DFT results

| formula | space group | case | functional | remark | result | lab value |
|---|---|---|---|---|---|---|
| BaKO12Sc2Sr2W2 | P-4m2, tetragonal | - | r²SCAN+rVV10 | - | volume 13.0 Å³/atom | - |
| AlLiO2 | I-42d, tetragonal | - | DFT-r2SCAN | - | optical dielectric constant calculated with r2SCAN 2.68 | - |
| SrCo2Al9 | Cmc21 | - | DFT-r2SCAN | - | r2SCAN electron-phonon resistivity at room temperature in the lowest-resistivity direction 91.99 μΩ·cm | - |
| half-Heusler NbRuSb | - | - | DFT-r2SCAN | - | magnetic moment per atom 0.00 Bohr magnetons per atom | - |
| O3TaTl | Pm-3m, cubic | - | r²SCANh | - | magnetic moment per atom 0.00 Bohr magnetons per atom | - |
| BaBi2Mg2 | Pnma, orthorhombic | - | DFT-r2SCAN | - | calculated Eg 1.00 eV | - |
| O4TaTi | I4_1md, tetragonal | - | r²SCAN+U | - | volumetric mass density 7.09 g/cm3; ΔE vs. competing phases -46 meV atom⁻¹ | - |
| BaMo2O6 | Fm-3m | - | r²SCAN+rVV10 | - | compression modulus 220 GPa | - |
| CaGe3Te4 | R3m, rhombohedral | temperature: 600, bands: hse06, carriers: holes, doping: 19 | strained cells' levels (r²SCAN, without spin-orbit coupling) | - | hole deformation potential 1.9 eV | - |
| Be19CrO20 | P-4m2, tetragonal | - | r²SCAN+U | - | magnetic moment per atom 0.00 Bohr magnetons per atom | - |
| O6Sc10Se9 | P-1, triclinic | - | DFT-HSE06 | - | calculated Eg 1.13 eV | - |
| BiKSeTe | R3m, rhombohedral | temperature: 900, bands: hse06, carriers: holes, doping: 19 | AMSET without the carriers' screening of phonons (r²SCAN's bands fitted to HSE06's, with spin-orbit coupling) | - | thermoelectric power from AMSET for 10¹⁹ holes/cm³ at 900 K 596 μV K⁻¹; (S²σ)_max for hole doping (AMSET, T = 900 K) 6.8 μW/(cm K²); AMSET best-axis power factor S²σ at optimal hole doping at 900 K 9.7 μW/(cm K²); ratio of the maximum p-type power factor along the best axis to the worst-axis power factor at the same carrier concentration (AMSET, 900 K) 10.9; maximum p-type thermoelectric figure of merit at 900 K (assumed κL) 0.53 | - |
| delafossite CuInO2 | R-3m | (01-12) surface | r²SCAN+U | - | γ_surf 0.81 J m-2 | - |
| As2Hg3 | Ia-3, cubic | spin polarization neglected | r²SCAN+rVV10 | - | volume 26.4 Å³/atom | - |
| GePd5Sb (001) | P4/mmm, tetragonal | - | r²SCAN+rVV10 | - | γ_surf 1.57 J m-2 | - |
| O4WZn | P2/c, monoclinic | - | r²SCANh | without LO-TO splitting | highest optical phonon frequency at Γ 923 cm^-1 | highest zone-centre phonon 906.9 cm⁻¹ (wolframite, 298 K, highest Raman-active mode, Ag; infrared modes not listed, Raman spectroscopy) |